Simulation summary

amorphous phase of InGaZnO4 (3 K/ps quench), O atom (bonded to 1 In and 2 Ga at 1.87 to 2.23 Å), defect-free, quenched sample 7
functional: LAK on r²SCAN geometries
remark: such values missed their lab check; a learned potential made the glass
¹⁷O C_Q: 5.92 MHz

zinc-blende GeSi (F-43m), W on Ge's site, ordered model, neutral, 2 unpaired electrons, 1e20 defects/cm³
functional: r²SCAN + T-matrix and Boltzmann transport
remark: this method missed its lab check; leaves out scattering by the defect's spin or reorientation; the real, disordered material conducts heat much less well
average phonon-defect scattering rate at 0.5 THz due to the mass difference only: 0.024 ns⁻¹
average phonon-defect scattering rate at 1 THz due to the mass difference only: 0.50 ns⁻¹
average phonon-defect scattering rate at 1.5 THz due to the mass difference only: 4.5 ns⁻¹
average phonon-defect scattering rate at 2 THz due to the mass difference only: 53 ns⁻¹
average phonon-defect scattering rate at 3 THz due to the mass difference only: 56 ns⁻¹
average phonon-defect scattering rate at 4 THz due to the mass difference only: 36 ns⁻¹

dissociative electron attachment to gas-phase VBr2 yielding Br⁻ and VBr
functional: ωB97M-V//ωB97X-D3(BJ)
remark: not checked against measurements
thermochemical reaction threshold ΔE(0 K): 0.75 eV

gaseous TiBr2, name: titanium dibromide
functional: ωB97M-V//ωB97X-D3(BJ)
remark: the singlet is spin-contaminated, so the true gap is probably about twice this
ΔE(triplet → singlet) excluding zero-point energy: 0.36 eV

F_i in the Mo(110)-electrode/amorphous SiO2/Mo(110)-electrode stack with 1.8 nm⁻² of excess O, 5.7 Å from the electrode's outer plane at interface 1, in the amorphous SiO2, 8.9×10¹³ per cm²
functional: HSE06
remark: one site in one model; includes a wider rearrangement of the stack; only one void was searched; not checked against measurements
defect formation energy at the electrode Fermi level, referenced to F2 molecules: -4.19 eV

Si(100)-(2×1), with one Cl on each dimer atom, surface Si atom (bonded to Cl and 2 Si, and to C of the adsorbate; 1.9 Å below the adsorbate-free surface's top heavy atom) beside reacted HCOOH (inserted into a surface Si-Si bond), coverage 0.85 per nm²
functional: r²SCAN ΔSCF on r²SCAN+rVV10 geometries
remark: other products may be lower
Si 2p3/2 binding energy (referenced to the vacuum level of the adsorbate-free surface, calibrated to one measured line): 105.83 eV
Si 2p3/2 CLS relative to the substrate component: 0.90 eV
initial-state component of the Si 2p3/2 binding energy shift with respect to the substrate line: 0.44 eV
Si 2p3/2 XPS shift due to final-state effects, measured from the substrate's own peak: 0.46 eV

cubic RuAl(201) (Pm-3m, No. 221), unreconstructed, vicinal to Al-ended (100), lowest-energy edge termination in PBEsol at midway chemical potentials, whose least coordinated atom is Al with 6 neighbours, with 0.5 more Al atoms per period than the crystal and its terraces would have
functional: RPBE on rescaled PBEsol geometries
remark: not checked against measurements
workfunction: 3.9 eV

zinc blende AlP, Ru on the Al site
functional: r²SCAN
remark: this charge state isn't settled
distance between Ru and its nearest neighbor P in the -1 charge state: 2.31 Å
Ru off-site displacement, q = -1: 0.03 Å

indium zinc oxide (amorphous, 1 In per 1 Zn), In atom (bonded to 6 O at 2.10 to 2.43 Å), defect-free, quenched sample 4
functional: r²SCAN with semicore states
remark: such values missed their lab check, which had only other elements; a learned potential made the glass
¹¹⁵In C_Q: -181 MHz

a free-standing (011) film of 8 cation layers cut from polar orthorhombic (Pca21) Hf0.5Zr0.5O2, polar axis c, Hf and Zr in alternate planes, 1×2 cell, with 3 × (OH⁻ added on the positive face and H⁺ added on the negative face) per 75 Å² cell
functional: r²SCAN+rVV10
remark: not checked against measurements; it may have no barrier to the lower form; only metastable
effective coordination number (ECoN) of cation layer 1 from the positive polar face: 5.6
effective coordination number (ECoN) of cation layer 2 from the positive polar face: 6.7
effective coordination number (ECoN) of cation layer 3 from the positive polar face: 6.8
effective coordination number (ECoN) of cation layer 4 from the positive polar face: 6.9
effective coordination number (ECoN) of cation layer 5 from the positive polar face: 6.8
effective coordination number (ECoN) of cation layer 6 from the positive polar face: 6.6

wurtzite GaN co-doped with Ca (8.33% of cation sites) and Zr (8.33% of cation sites), (0001) film at 0% biaxial strain, one quasi-random Ga40Ca4Zr4N48 cell, single domain
functional: PBEsol
remark: not checked against measurements
elastic stiffness constant C11: 281 GPa
elastic stiffness constant C12: 127 GPa
elastic stiffness constant C13: 104 GPa
elastic stiffness constant C33: 280 GPa
elastic stiffness constant C44: 74 GPa

gallium zinc oxide (amorphous, 1 Ga per 1 Zn), H atom (neighbours Zn at 1.72 Å (which has 5 O), Zn at 1.81 Å (4 O); nearest O at 2.49 and 2.53 Å) with the most spin in its sphere at interstitial H (charge 0; as H on metal; nearest metals Zn at 1.7 Å, Zn at 1.8 Å, Ga at 3.2 Å, Ga at 3.3 Å and Ga at 3.3 Å)
functional: HSE06 on r²SCAN geometries
remark: a learned potential made the glass; the structure isn't a minimum in HSE06; this form is never the stable one in HSE06
local s spin magnetization inside the PAW sphere: 0.228 electrons